{"formula": "1T-HfSe2", "sg": "P-3m1", "case": "-1.6% uniaxial strain along [11-20]", "xc": "PBE+D3(BJ)", "mean transverse strain [%]": 0.272}
{"formula": "Ag1 Te2 Y1", "sg": "P-42_1m", "case": "under uniaxial strain of -2% in the [110] direction", "xc": "DFT-PBEsol", "mean transverse strain [%]": 0.554}